formula & space group & system & functional & remark & result \\
\hline
OsSbS & P21/c & - & HSE06 with spin-orbit coupling where it matters, averaged at 300 K, over all directions & - & average hole effective mass (HSE06) 1.23 m0 \\
InZnAsTe & R3m, no. 160 & elements: In and Zn & r2SCAN+rVV10 & - & lowest E$_{f}$(In_Zn + Zn_In) 0.33 eV \\
Al$_{3}$Zr$_{2}$Hf$_{2}$ & P6/mmm, no. 191 & - & r2SCAN meta-GGA & - & mean atomic volume 19.4 Å3/atom \\
perovskite SrIrO3 & Pnma & neutral O vacancy, O-rich & DFT (PBEsol) & - & formation enthalpy 3.32 eV \\
LaLiAs & P$\bar{6}$m2, no. 187 & - & r2SCAN+rVV10 & - & shear modulus G 47 GPa; elastic modulus 114 GPa \\
Al$_{2}$Cu$_{2}$TeS$_{3}$ & C2, no. 5 & - & HSE06 with spin-orbit coupling where it matters, at 300 K & - & valence-band DOS effective mass m$_{d}$* from HSE06 1.07 m0 \\
GaInS$_{3}$ & Cmc2$_{1}$, no. 36 & - & optB86b-vdW & - & crystal density 4.14 g/cm3; ΔE vs. competing phases -8 meV atom⁻¹ \\
Sn$_{3}$CrZn$_{4}$P$_{16}$O$_{48}$ & P1, no. 1 & - & r2SCAN meta-GGA & the magnetic order is undecided & net magnetization 0.06 μ_B/atom \\
YTlTe$_{4}$ & P4/nbm, no. 125 & - & r2SCAN+rVV10 & - & bulk modulus B 37 GPa \\
Ni$_{2}$CaSi$_{2}$ & I4/mmm, no. 139 & - & r2SCAN meta-GGA & - & crystal density 4.69 g/cm3; ΔE vs. competing phases -39 meV atom⁻¹; cohesive energy 4.80 eV/atom; DOS at E$_{F}$ 0.54 per eV per atom \\
BiSb$_{3}$Se$_{6}$ & R3m, no. 160 & - & r2SCAN meta-GGA & - & mean atomic volume 28.9 Å3/atom \\
SnIn$_{2}$Te & I$\bar{4}$2d, no. 122 & - & HSE06 hybrid DFT & - & calculated min. direct gap 0.23 eV; calculated electronic band gap E$_{g}$ with SOC included 0.00 eV \\